{"compound": "orthorhombic Ac₂O₃", "space_group": "Pnma, orthorhombic", "method": "r2SCAN+rVV10", "density [g/cm³]": 9.48, "energy above competing phases [meV/atom]": 102, "cohesive energy [eV/atom]": 6.78, "expt.": "Ac2O3 (P-3m1): density = 9.19 g/cm³ (printed as specific gravity)"}
{"compound": "monoclinic BiNb₂SbO₈", "space_group": "P2₁, monoclinic", "method": "r2SCAN", "density [g/cm³]": 6.46, "energy above competing phases [meV/atom]": -5, "cohesive energy [eV/atom]": 5.68}